Relaxed structures from a DFT study of the reaction O-Zr(NMe2)3* + H2S → O-Zr(NMe2)2(SH)* + HNMe2 (co-reactant's ligand exchange; following O-H* + Zr(NMe2)4 → O-Zr(NMe2)3* + HNMe2; the grafted Zr is bonded to one O and one OH of the surface) on α-cristobalite SiO2(101) with 4.9 single silanols per nm²

They can include metastable forms, forms that only their symmetry keeps from distorting, and reference structures, such as a clean host or a free molecule. Many lattices were held, and may come from another functional. Learned potentials proposed many of the starting structures, and made any amorphous part.

A slab (6 C, 35 H, 3 N, 64 O, 1 S, 32 Si and 1 Zr atoms), relaxed in r2SCAN+rVV10 with the first 40 atoms held:
142
Lattice="12.8567 0 0 -2.0524 12.6918 0 0 0 25" pbc="T T F"
H 7.08 2.814 6
H 3.353 5.987 6
H -0.375 9.16 6
H 8.755 12.333 6
H 1.73 0.184 6.474
H 10.859 3.357 6.474
H 7.132 6.53 6.474
H 3.405 9.703 6.474
O 5.86 1.102 7.332
O 2.133 4.275 7.332
O 11.262 7.448 7.332
O 7.535 10.621 7.332
Si 6.589 2.542 7.355
Si 2.862 5.715 7.355
Si -0.866 8.888 7.355
Si 8.264 12.061 7.355
Si 2.254 0.294 7.843
O 9.266 0.518 7.774
Si 11.383 3.467 7.843
O 5.539 3.691 7.774
Si 7.656 6.64 7.843
O 1.812 6.864 7.774
Si 3.929 9.813 7.843
O 10.942 10.037 7.774
O 0 2.816 7.898
O 9.129 5.989 7.898
O 5.402 9.162 7.898
O 1.675 12.335 7.898
Si 5.232 0.017 8.345
O 2.383 1.84 8.29
Si 1.505 3.19 8.345
O 11.512 5.013 8.29
Si 10.634 6.363 8.345
O 7.785 8.186 8.29
Si 6.907 9.536 8.345
O 4.058 11.358 8.29
O 7.806 2.577 8.414
O 4.078 5.75 8.414
O 0.351 8.923 8.414
O 9.48 12.096 8.414
Si 1.646 8.063 8.841
Si 9.109 1.721 8.851
O 10.408 2.678 8.866
Si 5.376 4.891 8.857
O 6.68 5.847 8.866
O 2.954 9.014 8.87
Si 10.787 11.238 8.856
O -0.775 12.201 8.863
O 5.243 0.68 9.816
O 1.539 3.862 9.805
O 10.638 7.001 9.83
O 6.909 10.154 9.843
O 1.391 7.442 10.309
O 8.95 1.14 10.355
O 5.177 4.32 10.356
O 10.652 10.662 10.36
O 0.091 2.181 11.199
Si 0.865 3.603 11.237
O 1.789 11.682 11.232
Si 4.574 0.431 11.261
O 9.169 5.379 11.278
Si 9.983 6.781 11.286
O 5.512 8.497 11.328
Si 6.295 9.913 11.316
O 3.551 1.621 11.625
O -0.178 4.793 11.564
O 8.999 8.01 11.641
O 5.27 11.123 11.673
Si 1.928 7.647 11.815
Si 9.446 1.383 11.879
Si 5.652 4.508 11.895
Si -1.702 10.897 11.889
O 3.386 6.975 11.976
O 7.125 3.882 12.114
O 10.913 0.78 12.163
O 9.532 2.952 12.239
O 2.1 9.204 12.167
O -0.24 10.285 12.182
O -1.601 12.472 12.233
O 5.773 6.069 12.3
O 5.776 0.475 12.356
Si 12.472 1.151 12.365
O 2.021 3.642 12.358
Si 8.656 4.304 12.383
O 11.156 6.767 12.403
Si 4.89 7.422 12.373
O 7.472 9.964 12.423
Si 1.338 10.619 12.387
Si -0.385 5.893 12.732
Si 5.045 12.33 12.715
O 8.391 0.594 12.832
Si 3.311 2.75 12.776
O 4.614 3.716 12.85
O 0.893 6.894 12.819
Si 8.826 9.144 12.795
O 10.081 10.157 12.844
O -0.115 1.846 13.816
O 4.973 8.094 13.846
O 1.77 11.211 13.804
O 8.8 4.933 13.875
H 0.817 1.847 14.102
O 2.893 2.094 14.182
H -0.374 4.245 14.248
H 9.697 5.093 14.195
O -0.66 5.164 14.161
O 4.688 11.749 14.225
O 8.716 8.499 14.277
H 8.112 7.759 14.392
H 4.208 7.985 14.442
H 5.413 11.383 14.745
H 3.545 1.58 14.794
H 6.274 1.506 14.918
H 1.576 7.296 14.88
H -0.276 11.798 15.122
H 5.395 2.894 15.558
Zr 2.611 11.62 15.595
H 5.27 9.497 15.722
C 5.684 1.854 15.769
S 2.371 7.794 15.844
H 1.714 8.983 15.88
H -0.917 10.328 15.876
N 4.495 1.019 15.97
C -0.359 11.257 16.068
N 0.958 10.986 16.635
H 6.332 1.863 16.658
C 5.23 9.977 16.704
N 4.087 10.853 16.816
H -0.964 11.866 16.757
H 3.387 2.58 16.872
H 6.177 10.522 16.863
C 3.71 1.55 17.083
H 2.82 0.94 17.248
H 5.206 9.172 17.455
H 0.21 9.442 17.869
C 0.837 10.345 17.93
H 4.291 1.575 18.019
C 4.059 11.529 18.103
H 3.189 12.197 18.181
H 1.816 10.046 18.309
H 4.96 12.142 18.265
H 0.367 11.016 18.666
H 3.986 10.815 18.938

A slab (6 C, 35 H, 3 N, 64 O, 1 S, 32 Si and 1 Zr atoms), relaxed in r2SCAN+rVV10 with the first 40 atoms held:
142
Lattice="12.8567 0 0 -2.0524 12.6918 0 0 0 25" pbc="T T F"
H 7.08 2.814 6
H 3.353 5.987 6
H -0.375 9.16 6
H 8.755 12.333 6
H 1.73 0.184 6.474
H 10.859 3.357 6.474
H 7.132 6.53 6.474
H 3.405 9.703 6.474
O 5.86 1.102 7.332
O 2.133 4.275 7.332
O 11.262 7.448 7.332
O 7.535 10.621 7.332
Si 6.589 2.542 7.355
Si 2.862 5.715 7.355
Si -0.866 8.888 7.355
Si 8.264 12.061 7.355
Si 2.254 0.294 7.843
O 9.266 0.518 7.774
Si 11.383 3.467 7.843
O 5.539 3.691 7.774
Si 7.656 6.64 7.843
O 1.812 6.864 7.774
Si 3.929 9.813 7.843
O 10.942 10.037 7.774
O 0 2.816 7.898
O 9.129 5.989 7.898
O 5.402 9.162 7.898
O 1.675 12.335 7.898
Si 5.232 0.017 8.345
O 2.383 1.84 8.29
Si 1.505 3.19 8.345
O 11.512 5.013 8.29
Si 10.634 6.363 8.345
O 7.785 8.186 8.29
Si 6.907 9.536 8.345
O 4.058 11.358 8.29
O 7.806 2.577 8.414
O 4.078 5.75 8.414
O 0.351 8.923 8.414
O 9.48 12.096 8.414
Si 1.649 8.063 8.847
Si 9.108 1.72 8.851
O 10.408 2.678 8.866
Si 5.376 4.891 8.858
O 6.681 5.845 8.866
O 2.954 9.018 8.867
Si 10.785 11.238 8.853
O -0.776 12.201 8.863
O 5.248 0.691 9.812
O 1.527 3.857 9.808
O 10.619 7.001 9.831
O 6.928 10.157 9.834
O 1.43 7.457 10.326
O 8.945 1.131 10.351
O 5.174 4.319 10.358
O 10.634 10.657 10.352
Si 4.558 0.439 11.246
O 0.051 2.222 11.226
Si 0.849 3.632 11.247
O 1.75 11.705 11.188
O 9.167 5.396 11.317
Si 9.971 6.803 11.296
O 5.508 8.497 11.305
Si 6.283 9.913 11.289
O 3.548 1.637 11.618
O -0.16 4.847 11.576
O 8.985 8.035 11.648
O 5.247 11.129 11.592
Si 1.935 7.693 11.844
Si 9.428 1.377 11.879
Si 5.649 4.516 11.897
Si -1.728 10.909 11.877
O 7.117 3.884 12.121
O 3.395 7.042 12.063
O 10.893 0.775 12.178
O 9.512 2.944 12.231
O 2.088 9.262 12.167
O -0.267 10.297 12.177
O -1.617 12.488 12.2
O 5.772 6.076 12.29
O 5.75 0.455 12.357
Si 12.449 1.161 12.369
O 2.011 3.649 12.365
Si 8.649 4.304 12.402
O 11.154 6.817 12.4
Si 4.922 7.446 12.405
O 7.442 9.996 12.413
Si 1.305 10.666 12.367
Si -0.383 5.952 12.743
Si 5.028 12.305 12.663
O 8.365 0.574 12.821
Si 3.304 2.762 12.77
O 0.885 6.956 12.836
Si 8.794 9.175 12.795
O 10.057 10.18 12.844
O 4.606 3.725 12.855
O -0.126 1.813 13.838
O 1.699 11.325 13.769
O 8.79 4.889 13.908
O 5.137 8.098 13.87
H 0.815 1.847 14.091
O 4.684 11.628 14.148
O 2.87 2.094 14.173
H 9.679 5.119 14.209
O -0.702 5.216 14.16
H -0.356 4.325 14.287
O 8.652 8.554 14.283
H 4.361 8.287 14.449
H 7.86 8.033 14.455
H 5.424 11.229 14.627
H 3.451 1.51 14.754
H 1.816 8.591 14.764
H -0.523 11.815 14.852
H 6.246 1.058 15.049
H 5.41 2.582 15.299
Zr 2.742 11.561 15.515
S 2.68 8.928 15.737
C 5.621 1.607 15.762
C -0.58 11.837 15.94
H 5.4 9.773 15.983
N 4.378 0.886 16.071
H 0.578 10.186 16.152
H 1.452 0.186 16.262
H -1.505 11.35 16.267
N 0.601 11.147 16.496
H 6.228 1.778 16.662
H 3.434 2.656 16.741
C 5.388 10.377 16.897
N 4.251 11.274 16.937
H 6.341 10.929 16.97
C 3.663 1.639 17.089
H 2.72 1.162 17.353
H 5.374 9.66 17.733
H 4.26 1.742 18.01
C 0.574 11.05 17.966
C 4.256 12.006 18.19
H 1.381 10.39 18.288
H -0.382 10.646 18.319
H 5.176 12.599 18.315
H 3.405 12.688 18.254
H 0.722 12.035 18.409
H 4.197 11.32 19.051

A slab (6 C, 35 H, 3 N, 64 O, 1 S, 32 Si and 1 Zr atoms), relaxed in r2SCAN+rVV10 with the first 40 atoms held:
142
Lattice="12.8567 0 0 -2.0524 12.6918 0 0 0 25" pbc="T T F"
H 7.08 2.814 6
H 3.353 5.987 6
H -0.375 9.16 6
H 8.755 12.333 6
H 1.73 0.184 6.474
H 10.859 3.357 6.474
H 7.132 6.53 6.474
H 3.405 9.703 6.474
O 5.86 1.102 7.332
O 2.133 4.275 7.332
O 11.262 7.448 7.332
O 7.535 10.621 7.332
Si 6.589 2.542 7.355
Si 2.862 5.715 7.355
Si -0.866 8.888 7.355
Si 8.264 12.061 7.355
Si 2.254 0.294 7.843
O 9.266 0.518 7.774
Si 11.383 3.467 7.843
O 5.539 3.691 7.774
Si 7.656 6.64 7.843
O 1.812 6.864 7.774
Si 3.929 9.813 7.843
O 10.942 10.037 7.774
O 0 2.816 7.898
O 9.129 5.989 7.898
O 5.402 9.162 7.898
O 1.675 12.335 7.898
Si 5.232 0.017 8.345
O 2.383 1.84 8.29
Si 1.505 3.19 8.345
O 11.512 5.013 8.29
Si 10.634 6.363 8.345
O 7.785 8.186 8.29
Si 6.907 9.536 8.345
O 4.058 11.358 8.29
O 7.806 2.577 8.414
O 4.078 5.75 8.414
O 0.351 8.923 8.414
O 9.48 12.096 8.414
Si 9.109 1.721 8.852
O 10.407 2.679 8.866
Si 5.378 4.891 8.851
O 6.679 5.85 8.864
Si 1.65 8.062 8.851
O 2.953 9.019 8.866
Si 10.784 11.238 8.855
O -0.776 12.199 8.865
O 5.224 0.685 9.814
O 1.514 3.848 9.813
O 10.658 7.01 9.822
O 6.889 10.187 9.829
O 5.201 4.29 10.34
O 1.45 7.445 10.328
O 8.955 1.144 10.358
O 10.615 10.66 10.357
O 0.045 2.208 11.248
O 9.158 5.387 11.237
O 1.712 11.737 11.234
Si 4.532 0.468 11.256
Si 0.837 3.625 11.253
Si 9.975 6.786 11.258
O 5.447 8.562 11.292
Si 6.24 9.97 11.289
O 3.537 1.687 11.609
O -0.189 4.836 11.566
O 8.973 8.013 11.578
O 5.239 11.183 11.671
Si 9.42 1.399 11.89
Si 5.66 4.534 11.874
Si 1.929 7.695 11.856
Si -1.75 10.892 11.888
O 3.392 7.061 12.114
O 10.875 0.783 12.222
O 9.529 2.971 12.232
O 7.129 3.92 12.16
O 5.799 6.111 12.184
O 2.068 9.266 12.153
O -0.291 10.28 12.171
O -1.657 12.465 12.236
O 5.727 0.505 12.355
Si 12.44 1.157 12.398
O 1.991 3.671 12.376
Si 8.671 4.331 12.374
O 11.119 6.801 12.403
Si 4.931 7.46 12.372
O 7.433 9.999 12.388
Si 1.278 10.661 12.387
Si -0.402 5.944 12.732
Si 8.758 9.135 12.722
Si 4.994 12.366 12.745
O 8.344 0.64 12.84
Si 3.306 2.804 12.78
O 4.596 3.793 12.834
O 0.865 6.944 12.823
O 10.025 10.131 12.837
O 8.915 5.003 13.841
O 1.673 11.263 13.804
O -0.134 1.814 13.862
O 5.118 8.044 13.876
H 0.797 1.825 14.147
O -0.747 5.209 14.147
O 2.946 2.146 14.196
H 9.831 4.968 14.157
H 6.028 8.157 14.179
O 8.42 8.418 14.155
O 4.637 11.797 14.246
H -0.31 4.369 14.33
H 8.782 7.536 14.306
H 6.29 1.714 14.519
H 8.025 11.921 14.591
H 3.672 1.745 14.838
H 5.402 11.539 14.808
H -0.278 12.481 14.96
H 5.673 3.099 15.41
C 5.916 2.03 15.493
H 7.835 10.19 15.455
Zr 2.49 11.834 15.565
H 3.653 8.989 15.71
S 7.482 11.459 15.731
N 4.73 1.263 15.888
H -1.216 11.283 15.866
C -0.481 12.098 15.964
H 6.731 1.933 16.226
H 1.09 0.212 16.542
H 5.135 9.254 16.63
N 0.741 11.638 16.601
C 4.039 9.38 16.657
N 3.666 10.762 16.843
H 3.893 2.923 16.904
C 4.157 1.871 17.091
H 3.257 1.336 17.396
H 3.658 8.743 17.471
H 4.868 1.861 17.932
H -0.253 10.276 17.87
C 0.479 11.098 17.915
C 4.177 11.329 18.071
H 5.278 11.312 18.103
H 3.861 12.374 18.178
H 1.398 10.712 18.361
H 0.06 11.861 18.592
H 3.816 10.781 18.956

A slab (6 C, 35 H, 3 N, 64 O, 1 S, 32 Si and 1 Zr atoms), relaxed in r2SCAN+rVV10 with the first 40 atoms held:
142
Lattice="12.8567 0 0 -2.0524 12.6918 0 0 0 25" pbc="T T F"
H 7.08 2.814 6
H 3.353 5.987 6
H -0.375 9.16 6
H 8.755 12.333 6
H 1.73 0.184 6.474
H 10.859 3.357 6.474
H 7.132 6.53 6.474
H 3.405 9.703 6.474
O 5.86 1.102 7.332
O 2.133 4.275 7.332
O 11.262 7.448 7.332
O 7.535 10.621 7.332
Si 6.589 2.542 7.355
Si 2.862 5.715 7.355
Si -0.866 8.888 7.355
Si 8.264 12.061 7.355
Si 2.254 0.294 7.843
O 9.266 0.518 7.774
Si 11.383 3.467 7.843
O 5.539 3.691 7.774
Si 7.656 6.64 7.843
O 1.812 6.864 7.774
Si 3.929 9.813 7.843
O 10.942 10.037 7.774
O 0 2.816 7.898
O 9.129 5.989 7.898
O 5.402 9.162 7.898
O 1.675 12.335 7.898
Si 5.232 0.017 8.345
O 2.383 1.84 8.29
Si 1.505 3.19 8.345
O 11.512 5.013 8.29
Si 10.634 6.363 8.345
O 7.785 8.186 8.29
Si 6.907 9.536 8.345
O 4.058 11.358 8.29
O 7.806 2.577 8.414
O 4.078 5.75 8.414
O 0.351 8.923 8.414
O 9.48 12.096 8.414
Si 1.652 8.065 8.849
Si 9.108 1.72 8.855
O 10.407 2.679 8.865
Si 5.377 4.889 8.852
O 6.677 5.85 8.865
O 2.955 9.02 8.866
Si 10.783 11.237 8.857
O -0.776 12.197 8.863
O 5.229 0.69 9.808
O 1.515 3.861 9.806
O 10.656 7.013 9.821
O 6.893 10.185 9.828
O 5.191 4.283 10.338
O 1.467 7.462 10.337
O 8.951 1.151 10.365
O 10.613 10.657 10.357
Si 4.533 0.487 11.249
O 0.053 2.228 11.249
Si 0.843 3.645 11.25
O 9.146 5.402 11.237
O 1.705 11.759 11.235
Si 9.963 6.802 11.256
O 5.438 8.577 11.3
Si 6.24 9.984 11.287
O 3.541 1.713 11.579
O -0.176 4.865 11.559
O 8.966 8.033 11.57
O 5.234 11.201 11.642
Si 9.419 1.409 11.898
Si 5.646 4.526 11.873
Si 1.926 7.734 11.864
Si -1.763 10.898 11.891
O 10.881 0.814 12.216
O 9.517 2.984 12.237
O 7.12 3.929 12.157
O 5.777 6.11 12.165
O 3.384 7.107 12.173
O 2.058 9.304 12.175
O -0.299 10.295 12.18
O -1.666 12.474 12.223
O 5.733 0.525 12.342
Si 12.447 1.173 12.399
O 2.003 3.703 12.365
Si 8.66 4.344 12.372
O 11.11 6.813 12.401
Si 4.94 7.468 12.375
O 7.422 10.015 12.393
Si 1.262 10.703 12.399
Si -0.406 5.963 12.726
Si 8.744 9.144 12.732
Si 4.994 12.378 12.724
O 8.344 0.642 12.847
Si 3.295 2.802 12.773
O 4.592 3.787 12.846
O 0.848 6.989 12.828
O 10.02 10.13 12.841
O 8.896 5.024 13.839
O 1.631 11.328 13.815
O -0.1 1.826 13.858
O 5.186 8.03 13.887
H 0.842 1.838 14.116
O -0.729 5.229 14.145
O 8.383 8.4 14.141
O 2.898 2.11 14.157
H 9.805 4.978 14.169
H 6.112 8.118 14.16
O 4.616 11.756 14.205
H -0.306 4.377 14.313
H 8.757 7.522 14.285
H 6.212 1.538 14.72
H 3.582 1.601 14.801
H 1.442 8.312 14.811
H 5.305 11.657 14.871
H 3.387 8.186 14.984
H -0.429 12.001 15.161
H 5.479 2.938 15.495
C 5.717 1.873 15.632
Zr 2.466 11.626 15.648
S 2.364 8.662 15.723
N 4.5 1.099 15.893
H 5.095 9.606 15.877
H -1.147 10.697 16.128
C -0.525 11.605 16.176
H 6.434 1.798 16.464
H 3.521 2.758 16.772
C 5.107 10.127 16.839
N 0.781 11.327 16.75
H -1.076 12.347 16.776
N 4.044 11.103 16.914
C 3.79 1.719 17.014
H 6.103 10.589 16.962
H 2.874 1.169 17.238
H 5.023 9.363 17.63
H 4.406 1.75 17.926
H 0.044 9.928 18.15
C 0.675 10.83 18.105
C 4.099 11.836 18.165
H 3.271 12.549 18.242
H 5.037 12.406 18.27
H 1.659 10.568 18.501
H 0.221 11.577 18.777
H 4.029 11.162 19.034

A slab (6 C, 35 H, 3 N, 64 O, 1 S, 32 Si and 1 Zr atoms), relaxed in r2SCAN+rVV10 with the first 40 atoms held:
142
Lattice="12.8567 0 0 -2.0524 12.6918 0 0 0 25" pbc="T T F"
H 7.08 2.814 6
H 3.353 5.987 6
H -0.375 9.16 6
H 8.755 12.333 6
H 1.73 0.184 6.474
H 10.859 3.357 6.474
H 7.132 6.53 6.474
H 3.405 9.703 6.474
O 5.86 1.102 7.332
O 2.133 4.275 7.332
O 11.262 7.448 7.332
O 7.535 10.621 7.332
Si 6.589 2.542 7.355
Si 2.862 5.715 7.355
Si -0.866 8.888 7.355
Si 8.264 12.061 7.355
Si 2.254 0.294 7.843
O 9.266 0.518 7.774
Si 11.383 3.467 7.843
O 5.539 3.691 7.774
Si 7.656 6.64 7.843
O 1.812 6.864 7.774
Si 3.929 9.813 7.843
O 10.942 10.037 7.774
O 0 2.816 7.898
O 9.129 5.989 7.898
O 5.402 9.162 7.898
O 1.675 12.335 7.898
Si 5.232 0.017 8.345
O 2.383 1.84 8.29
Si 1.505 3.19 8.345
O 11.512 5.013 8.29
Si 10.634 6.363 8.345
O 7.785 8.186 8.29
Si 6.907 9.536 8.345
O 4.058 11.358 8.29
O 7.806 2.577 8.414
O 4.078 5.75 8.414
O 0.351 8.923 8.414
O 9.48 12.096 8.414
Si 9.109 1.721 8.852
O 10.407 2.679 8.866
Si 5.378 4.891 8.851
O 6.679 5.851 8.864
Si 1.65 8.062 8.85
O 2.953 9.019 8.866
Si 10.784 11.238 8.856
O -0.776 12.199 8.865
O 5.224 0.685 9.814
O 1.515 3.846 9.814
O 10.659 7.009 9.822
O 6.891 10.186 9.829
O 5.201 4.291 10.339
O 1.451 7.445 10.328
O 8.952 1.145 10.358
O 10.615 10.66 10.357
O 0.045 2.205 11.248
O 9.161 5.382 11.235
O 1.712 11.735 11.231
Si 4.532 0.466 11.256
Si 0.837 3.622 11.254
Si 9.975 6.782 11.258
O 5.448 8.559 11.291
Si 6.241 9.967 11.289
O 3.538 1.685 11.612
O -0.188 4.833 11.569
O 8.971 8.007 11.578
O 5.24 11.18 11.67
Si 9.419 1.396 11.889
Si 5.661 4.533 11.873
Si 1.93 7.695 11.856
Si -1.75 10.888 11.889
O 3.393 7.06 12.113
O 10.874 0.779 12.217
O 9.529 2.967 12.237
O 7.13 3.919 12.158
O 5.801 6.111 12.186
O 2.07 9.265 12.155
O -0.29 10.279 12.171
O -1.658 12.462 12.238
O 5.728 0.501 12.355
Si 12.438 1.153 12.397
O 1.991 3.666 12.379
Si 8.672 4.329 12.374
O 11.119 6.798 12.403
Si 4.931 7.459 12.373
O 7.434 9.996 12.388
Si 1.279 10.661 12.386
Si -0.401 5.942 12.733
Si 8.758 9.13 12.722
Si 4.995 12.363 12.744
O 8.344 0.636 12.84
Si 3.308 2.803 12.781
O 4.597 3.792 12.833
O 0.865 6.943 12.822
O 10.026 10.125 12.837
O 8.914 5.005 13.84
O 1.675 11.265 13.802
O -0.142 1.81 13.863
O 5.117 8.045 13.876
O -0.744 5.209 14.149
H 0.786 1.816 14.154
O 2.953 2.147 14.201
H 9.829 4.969 14.158
H 6.027 8.158 14.179
O 8.42 8.413 14.155
O 4.639 11.792 14.244
H -0.304 4.371 14.335
H 8.776 7.528 14.302
H 6.315 1.714 14.502
H 8.025 11.918 14.592
H 3.684 1.754 14.836
H 5.404 11.537 14.807
H -0.297 12.455 14.929
H 5.7 3.105 15.386
C 5.945 2.036 15.475
H 7.835 10.188 15.458
Zr 2.496 11.846 15.559
H 3.62 9.014 15.699
S 7.481 11.457 15.731
N 4.764 1.27 15.884
H -1.233 11.312 15.907
C -0.488 12.122 15.953
H 6.764 1.946 16.205
H 1.102 0.269 16.501
H 5.11 9.247 16.614
C 4.016 9.391 16.648
N 0.74 11.678 16.589
N 3.666 10.778 16.846
H 3.939 2.932 16.907
C 4.204 1.88 17.092
H 3.306 1.347 17.407
H 3.628 8.753 17.457
H 4.924 1.871 17.924
H -0.248 10.364 17.913
C 0.489 11.183 17.924
C 4.197 11.328 18.073
H 5.298 11.293 18.095
H 3.897 12.376 18.191
H 1.41 10.807 18.373
H 0.08 11.97 18.58
H 3.835 10.778 18.957

A slab (6 C, 35 H, 3 N, 64 O, 1 S, 32 Si and 1 Zr atoms), relaxed in r2SCAN+rVV10 with the first 40 atoms held:
142
Lattice="12.8567 0 0 -2.0524 12.6918 0 0 0 25" pbc="T T F"
H 7.08 2.814 6
H 3.353 5.987 6
H -0.375 9.16 6
H 8.755 12.333 6
H 1.73 0.184 6.474
H 10.859 3.357 6.474
H 7.132 6.53 6.474
H 3.405 9.703 6.474
O 5.86 1.102 7.332
O 2.133 4.275 7.332
O 11.262 7.448 7.332
O 7.535 10.621 7.332
Si 6.589 2.542 7.355
Si 2.862 5.715 7.355
Si -0.866 8.888 7.355
Si 8.264 12.061 7.355
Si 2.254 0.294 7.843
O 9.266 0.518 7.774
Si 11.383 3.467 7.843
O 5.539 3.691 7.774
Si 7.656 6.64 7.843
O 1.812 6.864 7.774
Si 3.929 9.813 7.843
O 10.942 10.037 7.774
O 0 2.816 7.898
O 9.129 5.989 7.898
O 5.402 9.162 7.898
O 1.675 12.335 7.898
Si 5.232 0.017 8.345
O 2.383 1.84 8.29
Si 1.505 3.19 8.345
O 11.512 5.013 8.29
Si 10.634 6.363 8.345
O 7.785 8.186 8.29
Si 6.907 9.536 8.345
O 4.058 11.358 8.29
O 7.806 2.577 8.414
O 4.078 5.75 8.414
O 0.351 8.923 8.414
O 9.48 12.096 8.414
Si 9.109 1.721 8.852
O 10.407 2.679 8.866
Si 5.378 4.891 8.852
O 6.679 5.851 8.865
Si 1.65 8.062 8.85
O 2.953 9.019 8.866
Si 10.784 11.238 8.855
O -0.776 12.199 8.865
O 5.225 0.685 9.814
O 1.515 3.849 9.812
O 10.658 7.01 9.823
O 6.888 10.187 9.829
O 5.201 4.291 10.34
O 1.451 7.444 10.328
O 8.955 1.141 10.357
O 10.616 10.66 10.357
O 0.041 2.213 11.246
O 9.152 5.393 11.241
O 1.709 11.741 11.235
Si 4.532 0.471 11.256
Si 0.836 3.629 11.252
Si 9.973 6.789 11.259
O 5.445 8.564 11.295
Si 6.238 9.972 11.29
O 3.537 1.692 11.606
O -0.189 4.842 11.563
O 8.974 8.019 11.577
O 5.237 11.185 11.673
Si 9.418 1.4 11.888
Si 5.657 4.535 11.875
Si 1.928 7.697 11.855
Si -1.751 10.896 11.888
O 3.39 7.064 12.118
O 2.066 9.269 12.149
O 10.874 0.786 12.224
O 9.527 2.973 12.226
O 7.126 3.922 12.164
O 5.797 6.113 12.185
O -0.292 10.285 12.176
O -1.657 12.471 12.231
O 5.726 0.506 12.356
Si 12.439 1.161 12.397
O 1.989 3.673 12.375
Si 8.668 4.333 12.375
O 11.116 6.803 12.404
Si 4.929 7.461 12.374
O 7.431 10.002 12.39
Si 1.278 10.663 12.386
Si -0.403 5.946 12.731
Si 8.758 9.14 12.722
Si 4.993 12.369 12.746
O 8.342 0.642 12.839
Si 3.303 2.806 12.779
O 4.593 3.795 12.835
O 0.862 6.948 12.823
O 10.023 10.138 12.838
O 8.915 4.997 13.845
O 1.679 11.261 13.804
O -0.133 1.817 13.86
O 5.117 8.044 13.879
H 0.799 1.83 14.143
O -0.746 5.209 14.145
O 2.942 2.144 14.193
H 9.833 4.965 14.156
H 6.027 8.156 14.181
O 8.42 8.425 14.156
O 4.639 11.801 14.249
H -0.31 4.367 14.324
H 8.796 7.55 14.315
H 6.277 1.722 14.513
H 8.031 11.941 14.599
H 3.669 1.743 14.838
H 5.405 11.55 14.811
H -0.283 12.485 14.951
H 5.665 3.102 15.414
C 5.907 2.033 15.49
H 7.844 10.21 15.462
Zr 2.486 11.83 15.566
S 7.491 11.478 15.739
H 3.74 8.955 15.757
N 4.721 1.265 15.884
H -1.226 11.291 15.859
C -0.488 12.104 15.956
H 6.724 1.93 16.22
H 1.085 0.221 16.532
N 0.732 11.639 16.594
H 5.188 9.3 16.707
C 4.087 9.382 16.702
N 3.655 10.752 16.844
H 3.88 2.921 16.903
C 4.149 1.871 17.089
H 3.253 1.331 17.398
H 3.711 8.752 17.523
H 4.864 1.865 17.927
H -0.273 10.281 17.858
C 0.465 11.097 17.906
C 4.109 11.367 18.073
H 5.208 11.409 18.129
H 3.736 12.396 18.155
H 1.38 10.703 18.351
H 0.051 11.861 18.586
H 3.756 10.816 18.96
